Computed values

r²SCAN predicts that an O atom (bonded to 2 In and 2 Zn; 3.19 Å from the defect) at an O vacancy (charge +2; the missing O was bonded to 1 In and 2 Ga; nearest metals Ga at 1.9 Å, Ga at 2.2 Å, In at 2.3 Å, Zn at 2.8 Å and Zn at 2.9 Å) in amorphous InGaZnO4 (a-InGaZnO4) (remark: such values missed their lab check; a learned potential made the glass) has a ¹⁷O NMR quadrupolar coupling parameter C_Q of 2.38 MHz and an asymmetry parameter η of the electric field gradient tensor of 0.34.